DFT results

According to rev-vdW-DF2//r2SCAN+rVV10, the reaction Hf-O-H* + SiMe3(NMe2) → Hf-O-SiMe3* + HNMe2 (next cycle's ligand exchange; following O-H* + HfCl4 → O-HfCl3* + HCl and then O-HfCl3* + H2O → O-HfCl2(OH)* + HCl and then O-HfCl2(OH)* + H2O → O-HfCl(OH)2* + HCl and then O-HfCl(OH)2* + H2O → O-Hf(OH)3* + HCl; the grafted Hf is bonded to one O and one OH of the surface) on low-cristobalite SiO₂(101) with 4.9 single silanol groups per square nanometre (1.63 nm² cell) (remark: not checked against measurements) has a ΔE_ads before reaction (negative if bound) of -0.83 eV, a reaction energy after desorption of the gaseous product, relative to the separated reactants of -0.98 eV, an energy of reaction from isolated reactants to adsorbed products, before any product desorbs of -1.23 eV and an E_des (product) of 0.24 eV.
At the RPBE//r2SCAN+rVV10 level, the etch step (*Ge)(*Si)(*SiCl)SiCl + HCl(g) → (*Si)(*SiCl)SiCl2 + *GeH (HCl breaking the Si-Ge back bond; Ge in place of one of the site's Si neighbours) on Cl-terminated Si(100)-(2×1) (one Cl per dimer atom) (1.18 nm² cell) (remark: not checked against measurements) shows an energy of adsorption before reaction (negative = favourable) of 0.07 eV and an energy of the product state with respect to the non-interacting reactants of 1.10 eV.
According to r2SCAN+rVV10, the etch step (*Ge)(*GeH)(*Si)SiF + HF(g) → (*GeH)(*Si)SiF2 + *GeH (HF breaking the Si-Ge back bond) on (2×1)-reconstructed Si₀.₅Ge₀.₅(100) surface with each dimer atom terminated by one hydrogen atom (at the Si that starts bonded to F at 1.61, Si at 2.36, Ge at 2.39 and Ge at 2.46 Å, whose 2.39 Å bond breaks, 1.22 nm² cell) (remark: not checked against measurements; one random arrangement of the alloy) has an energy of adsorption before reaction (negative = favourable) of -0.39 eV and an energy of the product state with respect to the non-interacting reactants of -0.71 eV.
According to rev-vdW-DF2//r2SCAN+rVV10, the etch step (*N)2SiF2 + COF2(g) → (*N)SiF3 + *N(COF) (COF2 breaking the Si-N back bond; once the site has reacted with 1 HF) on amorphous Si3N4 with 4.3 F and 4.3 NH per nm² (at the Si that starts bonded to F at 1.58, F at 1.58, N at 1.72 and N at 1.74 Å, whose 1.72 Å bond breaks, 1.16 nm² cell) (remark: not checked against measurements; one patch of a glass that a learned potential made; one site of one small amorphous model; the surface is metastable, as it has a lower form) has an energy of adsorption before reaction (negative = favourable) of -0.38 eV and a net energy change from non-interacting reactants to product at the preferred site among those tested of -1.45 eV.
According to r2SCAN+rVV10, the reaction SiCl2(g) + H* → SiHCl2* (insertion in a surface bond) at a surface Ge atom on Ge(001)-(2×1)-H surface (2.56 nm² cell) (remark: not checked against measurements) has a ΔE_ads before reaction (negative if bound) of -0.73 eV and an overall reaction energy, from the separated reactants to the product of -2.20 eV.